First-principles data

crystal & symmetry & method & remark & result \\
\hline
Ag5PS4Cl2 & Amm2 & DFT (r2SCAN) & signs depend on the cell's orientation & nonlinear optical coefficient d32 -8.06 pm/V; nonlinear optical coefficient d31 4.90 pm/V; nonlinear optical coefficient d33 -0.75 pm/V \\
Ba2ScInS5 & Cmc21 & r²SCAN+rVV10 & - & rms atomic displacement of barium per Cartesian direction at 0 K 0.039 Å; rms atomic displacement of scandium per Cartesian direction at 0 K 0.048 Å; rms atomic displacement of indium per Cartesian direction at 0 K 0.041 Å; rms atomic displacement of sulfur per Cartesian direction at 0 K 0.054 Å \\
Bi2MgTe4 & R-3m & HSE06 + spin-orbit coupling & - & intrinsic Saa(300 K) -343 uV/K; intrinsic Saa(600 K) -164 uV/K; intrinsic Saa(900 K) -102 uV/K; c-axis Seebeck coefficient αc (undoped, T = 300 K) 380 uV/K; c-axis Seebeck coefficient αc (undoped, T = 600 K) 310 uV/K; c-axis Seebeck coefficient αc (undoped, T = 900 K) 302 uV/K \\
Y2Se3 & Fddd & r²SCAN + spin-orbit coupling & - & σ/τ at zero doping and T = 900 K 0.00064 ×10¹⁸ per Ω m s \\